First-principles data

1. Sb-site-doped GaSb (F-43m) with 2.7×10²⁰ Ge atoms per cm³ (1.56% of that sublattice), periodic dopant array, charge state q = 0, cell fixed to the undoped r2SCAN+rVV10 lattice, no SOC: TASK on r2SCAN geometries (remark: the same calculation in HSE06 missed its lab check) rise of the absorption edge (undoped host with as many holes in rigid bands) 0.322 eV, optical effective mass (undoped host with as many holes in rigid bands) 0.293 m_e, unscreened plasma energy (undoped host with as many holes in rigid bands) 1.14 eV
2. Te-site-doped ZnTe (F-43m) with 5.6×10²⁰ As atoms per cm³ (3.12% of that sublattice), periodic dopant array, charge state q = 0, cell fixed to the undoped r2SCAN+rVV10 lattice, no SOC: LAK on r2SCAN geometries (remark: the same calculation in HSE06 missed its lab check) rise of the absorption edge 0.224 eV, optical effective mass of the holes 0.536 m_e, unscreened plasma energy 1.20 eV
3. Te-site-doped CdTe (F-43m) with 9.0×10²⁰ P atoms per cm³ (6.25% of that sublattice), periodic dopant array, charge state q = 0, cell fixed to the undoped r2SCAN+rVV10 lattice, no SOC: HSE06 on r2SCAN geometries (remark: this method missed its lab check) rise of the absorption edge (undoped host with as many holes in rigid bands) 0.392 eV, optical effective mass (undoped host with as many holes in rigid bands) 0.616 m_e, unscreened plasma energy (undoped host with as many holes in rigid bands) 1.42 eV
4. Ga-site-doped GaAs (F-43m) with 6.9×10²⁰ Ca atoms per cm³ (3.12% of that sublattice), periodic dopants in charge state q = 0, undoped lattice parameters from r2SCAN, w/o SOC: TASK on r2SCAN geometries (remark: the same calculation in HSE06 missed its lab check) rise of the absorption edge (undoped host with as many holes in rigid bands) 0.421 eV, optical effective mass (undoped host with as many holes in rigid bands) 0.400 m_e, unscreened plasma energy (undoped host with as many holes in rigid bands) 1.54 eV
5. Ga-site-doped GaSb (F-43m) with 5.5×10²⁰ Mg atoms per cm³ (3.12% of that sublattice), periodic dopant array, charge state q = 0, cell fixed to the undoped r2SCAN+rVV10 lattice, no SOC: TASK on r2SCAN geometries (remark: the same calculation in HSE06 missed its lab check) rise of the absorption edge 0.525 eV, optical effective mass of the holes 0.319 m_e, unscreened plasma energy 1.54 eV
6. Sb-site-doped GaSb (F-43m) with 5.5×10²⁰ S atoms per cm³ (3.12% of that sublattice), periodic dopant array, charge state q = 0, cell fixed to the undoped r2SCAN+rVV10 lattice, no SOC: r2SCAN meta-GGA (remark: the same calculation in HSE06 missed its lab check) rise of the absorption edge (undoped host with as many electrons in rigid bands) 0.592 eV, optical effective mass (undoped host with as many electrons in rigid bands) 0.171 m_e, unscreened plasma energy (undoped host with as many electrons in rigid bands) 2.11 eV
7. In-site-doped InSb (F-43m) with 9.0×10²⁰ Si atoms per cm³ (6.25% of that sublattice), periodic dopant array, charge state q = 0, cell fixed to the undoped r2SCAN+rVV10 lattice, no SOC: HSE06 on r2SCAN geometries (remark: this method missed its lab check) rise of the absorption edge (undoped host with as many electrons in rigid bands) 1.222 eV, optical effective mass (undoped host with as many electrons in rigid bands) 0.201 m_e, unscreened plasma energy (undoped host with as many electrons in rigid bands) 2.49 eV
8. CdS:Cl (wurtzite, P63mc) with Cl_S on 6.25% of the S sublattice, 1.2×10²¹ cm⁻³, periodic dopant array, charge state q = 0, cell fixed to the undoped r2SCAN+rVV10 lattice, no SOC: LAK on r2SCAN geometries (remark: the same calculation in HSE06 missed its lab check) rise of the absorption edge (undoped host with as many electrons in rigid bands) 1.521 eV, optical effective mass (undoped host with as many electrons in rigid bands) 0.508 m_e, unscreened plasma energy (undoped host with as many electrons in rigid bands) 1.84 eV
9. GaAlAs2 in the P-4m2 structure with 1.56% substitution of As by C (3.4×10²⁰ cm⁻³), chemically ordered alloy, periodic neutral impurities, r2SCAN lattice of the undoped host, spin-orbit coupling neglected: r2SCAN meta-GGA (remark: the same calculation in HSE06 missed its lab check) rise of the absorption edge 0.101 eV, optical effective mass of the holes 0.476 m_e, unscreened plasma energy 0.996 eV
10. Si-doped InGaZnO4 (R3m, 4% of Ga sites, 4.9×10²⁰ cm⁻³), crystalline, Ga and Zn in distinct layers, ordered neutral dopants, lattice constants fixed at pristine r2SCAN values, SOC neglected: LAK on r2SCAN geometries (remark: the same calculation in HSE06 missed its lab check) rise of the absorption edge (undoped host with as many electrons in rigid bands) 0.766 eV, optical effective mass (undoped host with as many electrons in rigid bands) 0.359 m_e, unscreened plasma energy (undoped host with as many electrons in rigid bands) 1.37 eV
11. InSb (F-43m) with Te on 3.12% of the Sb sites (4.5×10²⁰ cm⁻³), periodic array of neutral dopants, at the undoped r2SCAN+rVV10 lattice, no spin-orbit coupling: LAK on r2SCAN geometries (remark: the same calculation in HSE06 missed its lab check; the sampled k-points may miss some valleys) rise of the absorption edge (undoped host with as many electrons in jellium) 0.930 eV, optical effective mass (undoped host with as many electrons in jellium) 0.185 m_e, unscreened plasma energy (undoped host with as many electrons in jellium) 1.83 eV
12. In_Cd-doped wurtzite CdS (P63mc, 2.78% of Cd sites, 5.5×10²⁰ cm⁻³), periodic dopant array, charge state q = 0, cell fixed to the undoped r2SCAN+rVV10 lattice, no SOC: LAK on r2SCAN geometries (remark: the same calculation in HSE06 missed its lab check) rise of the absorption edge (undoped host with as many electrons in rigid bands) 1.026 eV, optical effective mass (undoped host with as many electrons in rigid bands) 0.382 m_e, unscreened plasma energy (undoped host with as many electrons in rigid bands) 1.41 eV
13. Ta-doped InGaZnO4 (R3m, 6.25% of Zn sites, 7.7×10²⁰ cm⁻³), layered Ga/Zn ordering, periodically repeated neutral impurities of C_s symmetry, r2SCAN lattice of the pure host crystal, spin-orbit coupling not included: TASK on r2SCAN geometries (remark: the same calculation in HSE06 missed its lab check) rise of the absorption edge (undoped host with as many electrons in rigid bands) 1.667 eV, optical effective mass (undoped host with as many electrons in rigid bands) 0.609 m_e, unscreened plasma energy (undoped host with as many electrons in rigid bands) 2.28 eV
14. R3m γ-InSe with 6.25% As_Se (As concentration 1.1×10²¹ cm⁻³), bulk, neutral dopants in a periodic supercell, site with 3 In neighbors below the layer midplane (along z), pristine r2SCAN+rVV10 lattice constants, 3m site symmetry, SOC neglected: LAK on r2SCAN+rVV10 geometries (remark: the same calculation in HSE06 missed its lab check; another form is close in energy, and other methods may prefer it) rise of the absorption edge (undoped host with as many holes in rigid bands) 0.878 eV, optical effective mass (undoped host with as many holes in rigid bands) 0.677 m_e, unscreened plasma energy (undoped host with as many holes in rigid bands) 1.47 eV
15. ZnSe (F-43m) with Br on 3.12% of the Se sites (6.9×10²⁰ cm⁻³), periodic array of neutral dopants, at the undoped r2SCAN lattice, no spin-orbit coupling: LAK on r2SCAN geometries (remark: the same calculation in HSE06 missed its lab check; the sampled k-points may miss some valleys) rise of the absorption edge (undoped host with as many electrons in jellium) 1.192 eV, optical effective mass (undoped host with as many electrons in jellium) 0.400 m_e, unscreened plasma energy (undoped host with as many electrons in jellium) 1.54 eV
16. selenium-doped In2O3 (Ia-3) with [Se_In] = 1.9×10²¹ cm⁻³ (6.25% of that sublattice), ordered array of neutral impurities, 6 nearest-neighbor O, pure host's r2SCAN lattice, local symmetry 1, spin-orbit coupling neglected: LAK on r2SCAN geometries (remark: the same calculation in HSE06 missed its lab check; another form is close in energy, and other methods may prefer it) rise of the absorption edge (undoped host with as many electrons in rigid bands) 1.680 eV, optical effective mass (undoped host with as many electrons in rigid bands) 0.463 m_e, unscreened plasma energy (undoped host with as many electrons in rigid bands) 2.39 eV